Simulation summary

* Ti$_{3}$SiC$_{2}$ (space group P6$_{3}$/mmc, #194), vacancy-assisted Cr migration, replacing silicon, with a silicon-site vacancy as its partner: optB86b-vdW on r2SCAN geometries μ(Cr) in the lowest-energy state 1.89 Bohr magnetons
* Ti5Si3 (space group P63/mcm), Mn5Si3-type structure, in tension along [0001], other stresses relaxed: DFT (r2SCAN) (remark: run without spin, though a magnetic state lies lower at the highest stress) frequency of the softest non-translational phonon mode in a small supercell under 5% tensile strain (negative values denote imaginary modes) 2.43 THz, frequency of the softest non-translational phonon mode in a small supercell under 7.5% tensile strain (negative values denote imaginary modes) 1.93 THz
* Ta (space group Im$\bar{3}$m, #229), $\mathrm{Ga_{Ta}}$ defect: RPBE (remark: the same calculation in PBEsol missed its lab check) relaxation volume ΔV$_{rel}$ -2.4 Å³, strain derivative of the formation energy under tensile biaxial strain in the (110) plane 27 meV/%, dE_f/dε (uniaxial stress ∥ [100], tensile ε > 0) 7 meV/%
* (100) surface of Si$_{0.5}$Ge$_{0.5}$ in the 2×1 reconstruction with one H at each end of every dimer, etch step (*Ge)(*Si)Ge(OH)2 + H2O(g) + H2O(g) → (*Si)Ge(OH)3 + *GeH + H2O(g) (H2O breaking the Ge-Ge back bond, with a second H2O as the proton's relay; once the site has reacted with 1 H2O), the Ge whose 2.44 Å bond is severed, initially bonded to O (1.79, 1.80 Å), Si (2.40 Å) and Ge (2.44 Å), simulation cell of 1.22 nm²: HSE06-D3(BJ)//r2SCAN+rVV10 with a ωB97M-V cluster correction (remark: r2SCAN+rVV10 missed its lab check on barriers; one random arrangement of the alloy) ΔE‡ relative to the adsorbed reactants 2.40 eV, relative TS energy (separated reactants = 0) 1.40 eV, activation energy of the reverse reaction starting from the adsorbed products 1.60 eV
* HfZrO4 (space group Pc), interstitial O, net spin 1 μB at charge -1 and 0 μB at charge -2: HISS + one-dimensional multiphonon theory with HSE06 coupling (remark: one charge is never the lowest (negative U); such values missed their lab check badly, and real capture can be far faster) electron-capture cross section of the -1 charge state at room temperature, direct multiphonon process 5.6e-24 cm²
* bare Si(100), with buckled dimers (p(2×2)), band of the antisymmetric deformation of CH3 bonded to N (mixed with the bend of CH bonded to two C and Hf; 12 modes per cell) at the reacting site after the step HfCp(NMe2)3 → Hf(C5H5)(NMe2)2* + NMe2*, 1.2 nm² cell: r2SCAN+rVV10 (remark: the product may have lower forms) harmonic vibrational frequency of the band's lowest mode 1434 cm-1, max. harmonic freq. in the band 1496 cm-1
* reaction Co(acac)3* → Co(CH3C(O)CHC(CH2)O)(acac)2* + H* on Co/Si-terminated CoSi(100) precovered with 1.3 acac per nm², 1.56 nm² cell, acac: acetylacetonate: RPBE//rev-vdW-DF2 (remark: the reactant is unbound in this method, so this means little) activation energy (E$_{a}$) relative to the adsorbed reactant state 3.37 eV
* originally adsorbate-free β-Si$_{3}$N$_{4}$(10$\bar{1}$0) following uptake of 6.0 H atoms nm⁻², removal of one surface atom as NH3(g), 1.32 nm² surface cell: RPBE//r2SCAN+rVV10 (remark: not checked against measurements; a rebuilt layer, which a real surface needn't reach; an upper bound) ΔE$_{rem}$ (minimum over sites found, any ligands supplied by the surface) 3.86 eV
* reaction 1/2 Co2(CO)8(g) + 4 H2O2(g) → Co(s) + 4 CO2(g) + 4 H2O(g): rev-vdW-DF2 (remark: this method missed its lab check, putting depositions too far uphill) electronic contribution to the reaction energy -13.61 eV, ΔG$_{rxn}$ (200 °C, each gas at 1 bar) -15.67 eV, ΔG$_{rxn}$ (300 °C, each gas at 1 bar) -16.08 eV, ΔG$_{rxn}$ (400 °C, each gas at 1 bar) -16.48 eV
* Ta adatom on Zn(0001): r2SCAN+rVV10 (remark: this method missed its lab check on barriers) lowest hopping diffusion barrier 0.945 eV
* initially bare Al(111), then modified (added Cl: 3.6 per nm²), recoil ejection of AlCl from the surface, kick along the outward normal to the group fragment of 1 Al and 1 Cl as a whole, which has 2 Al-Al and 2 Al-Cl bonds to the surface and whose Al lies 1.65 Å below the highest atom, 0.83 nm² cell at 0 K: r2SCAN+rVV10 on r2SCAN geometries (remark: the same calculation in r2SCAN missed its lab check on differences between elements' cohesive energies) frozen-atom removal energy (to take neutral fragment of 1 Al and 1 Cl far away with every atom frozen) 3.18 eV
* alpha-quartz SiO$_{2}$ (space group P3$_{2}$21, #154), nearest-neighbor $\mathrm{Na_{i}}$–$\mathrm{Al_{Si}}$ pair, charge -1, spin 1/2, about C1 symmetry, nucleus: Al with 4 O at 1.71 to 1.78 Å, part of the defect, 3.24 Å from the atom with the most spin: DD-PBE0 on HSE06 geometries (remark: this charge is never the stable one; the isotropic part lacks core polarization) a$_{iso}$(²⁷Al) 0.56 MHz, b(²⁷Al) = (A$_{∥}$ − A$_{iso}$)/2 -0.26 MHz
* monoclinic ZrO$_{2}$ (space group P2$_{1}$/c, #14), nearest-neighbor $\mathrm{N_{O}}$–$\mathrm{N_{O}}$ pair, ground-state configuration in each charge state: DFT (r2SCAN) (remark: the spin is unsure; the supercell may bias an open shell's anisotropy; not checked against measurements) lowest principal value of the defect elastic dipole, q = +2, Fermi energy at the valence-band maximum (expansion positive) 2.1 eV, second-largest principal value of the elastic dipole tensor P$_{ij}$ at q = +2 with the Fermi level at the valence band edge (positive sign for expansion) 5.2 eV, P$_{max}$(q = +2, E$_{F}$ = E$_{VBM}$), largest eigenvalue of the elastic dipole tensor (positive = expansion) 10.8 eV
* amorphous In-Ga-Zn oxide (In:Ga:Zn = 2:1:2), O atom (bonded to 1 In and 3 Zn; 3.49 Å from the defect) at an O vacancy holding two H (charge +2; as one H on metal and a hydroxyl; the missing O was bonded to 3 In and 1 Zn; nearest metals Zn at 1.9 Å, In at 2.1 Å, In at 2.2 Å, Ga at 3.7 Å and In at 3.8 Å): DFT (r2SCAN) (remark: not checked against measurements; a learned potential made the glass; without the cell's charged background, about 0.2 eV higher per unit of positive charge; with the core hole its sign may differ) ΔE$_{B}$(O 1s, initial state) with respect to the pristine-film O average 0.12 eV, ΔE$_{B}$(O 1s, initial state) with respect to the same site in the defect-free cell -0.19 eV
* clean Ru(0001), gain peak (mostly the antisymmetric C-H stretch of CH3 bonded to C; the lower in wavenumber of 2 such) in the infrared difference spectrum (after less before, reacting groups only, field normal to the surface, 20 cm-1 line width) of the step ZnEt2 → ZnEt* + Et*, cell area 1.0 nm²: r2SCAN+rVV10 (remark: such values missed their lab check in r2SCAN+rVV10; the product may have lower forms) harm. freq. 3041 cm-1
* MoC (space group P$\bar{6}$m2, #187), $\mathrm{K_{Mo}}$ defect: PBEsol on r2SCAN geometries (remark: not checked against measurements) heat of solution of potassium (references: bulk K and bulk Mo) 10.18 eV